{"formula": "Cu1 La5", "sg": "#123", "xc": "r2SCAN", "volume-normalized absorption cross section of a small nanosphere in water (400–700 nm) [μm²/μm³]": 16, "volume-normalized absorption cross section of a small nanosphere in water (700–1350 nm) [μm²/μm³]": 4.1}
{"formula": "Cd1 Li2 Sn1", "sg": "#216", "xc": "r2SCAN", "volume-normalized absorption cross section of a small nanosphere in water (400–700 nm) [μm²/μm³]": 7.3, "volume-normalized absorption cross section of a small nanosphere in water (700–1350 nm) [μm²/μm³]": 2.5}
{"formula": "Au2 In4 Yb1", "sg": "#11", "xc": "r2SCAN", "volume-normalized absorption cross section of a small nanosphere in water (400–700 nm) [μm²/μm³]": 12, "volume-normalized absorption cross section of a small nanosphere in water (700–1350 nm) [μm²/μm³]": 4.1}
{"formula": "Ba2 Ge1 Sn3 Zn4", "sg": "#115", "xc": "r2SCAN", "volume-normalized absorption cross section of a small nanosphere in water (400–700 nm) [μm²/μm³]": 12, "volume-normalized absorption cross section of a small nanosphere in water (700–1350 nm) [μm²/μm³]": 6.4}
{"formula": "Ga4 Ir1 Pd1 Sc2", "sg": "#38", "xc": "r2SCAN", "volume-normalized absorption cross section of a small nanosphere in water (400–700 nm) [μm²/μm³]": 16, "volume-normalized absorption cross section of a small nanosphere in water (700–1350 nm) [μm²/μm³]": 5.9}
{"formula": "B4 Fe1 Nb1", "sg": "#191", "xc": "r2SCAN", "volume-normalized absorption cross section of a small nanosphere in water (400–700 nm) [μm²/μm³]": 12, "volume-normalized absorption cross section of a small nanosphere in water (700–1350 nm) [μm²/μm³]": 3.7}
{"formula": "Ag2 In1 Mg1", "sg": "#123", "xc": "r2SCAN", "volume-normalized absorption cross section of a small nanosphere in water (400–700 nm) [μm²/μm³]": 9.6, "volume-normalized absorption cross section of a small nanosphere in water (700–1350 nm) [μm²/μm³]": 3.3}
{"formula": "Pt3 Rh1 Sr2 Zn4", "sg": "#115", "xc": "r2SCAN", "volume-normalized absorption cross section of a small nanosphere in water (400–700 nm) [μm²/μm³]": 19, "volume-normalized absorption cross section of a small nanosphere in water (700–1350 nm) [μm²/μm³]": 5.0}
{"formula": "MgCoZn12", "sg": "C2/m", "xc": "r2SCAN", "volume-normalized absorption cross section of a small nanosphere in water (400–700 nm) [μm²/μm³]": 7.4, "volume-normalized absorption cross section of a small nanosphere in water (700–1350 nm) [μm²/μm³]": 3.4}
{"formula": "Mn4 Mo1 Sc1", "sg": "#216", "xc": "r2SCAN", "volume-normalized absorption cross section of a small nanosphere in water (400–700 nm) [μm²/μm³]": 12, "volume-normalized absorption cross section of a small nanosphere in water (700–1350 nm) [μm²/μm³]": 4.1}
{"formula": "Al3 Pd2 Ti1", "sg": "#123", "xc": "r2SCAN", "volume-normalized absorption cross section of a small nanosphere in water (400–700 nm) [μm²/μm³]": 20, "volume-normalized absorption cross section of a small nanosphere in water (700–1350 nm) [μm²/μm³]": 4.7}
{"formula": "MgAu6Ga", "sg": "P4/mmm", "xc": "r2SCAN", "volume-normalized absorption cross section of a small nanosphere in water (400–700 nm) [μm²/μm³]": 23, "volume-normalized absorption cross section of a small nanosphere in water (700–1350 nm) [μm²/μm³]": 2.7}
{"formula": "Ca1 Ge4 Na1 Rh4", "sg": "#123", "xc": "r2SCAN", "volume-normalized absorption cross section of a small nanosphere in water (400–700 nm) [μm²/μm³]": 19, "volume-normalized absorption cross section of a small nanosphere in water (700–1350 nm) [μm²/μm³]": 7.3}
{"formula": "Ni2 Pt1", "sg": "#71", "xc": "r2SCAN", "volume-normalized absorption cross section of a small nanosphere in water (400–700 nm) [μm²/μm³]": 13, "volume-normalized absorption cross section of a small nanosphere in water (700–1350 nm) [μm²/μm³]": 3.2}
{"formula": "Cu2 Ni1 Y1", "sg": "#63", "xc": "r2SCAN", "volume-normalized absorption cross section of a small nanosphere in water (400–700 nm) [μm²/μm³]": 18, "volume-normalized absorption cross section of a small nanosphere in water (700–1350 nm) [μm²/μm³]": 5.0}
{"formula": "ZrTi2Ga4", "sg": "I4/mmm", "xc": "r2SCAN", "volume-normalized absorption cross section of a small nanosphere in water (400–700 nm) [μm²/μm³]": 13, "volume-normalized absorption cross section of a small nanosphere in water (700–1350 nm) [μm²/μm³]": 5.7}